First-principles data

Calculations on MgCd2ZnHg2O6 in Cm, no. 8 with PBE+D4 (remark: doubtful: it includes the strain energy of another functional's geometry) yield a mixing enthalpy with respect to Cm MgCd2Zn3O6 and Cm MgCd2Hg3O6 of 7.406 meV per atom.